Computed values

HSEsol+SOC run on HfTiSi (P4/nmm, no. 129), (001) facet, 14.5 Å thick film (remark: doubtful: it includes the strain energy of another functional's geometry) finished: γ_surf = 2.07 J m-2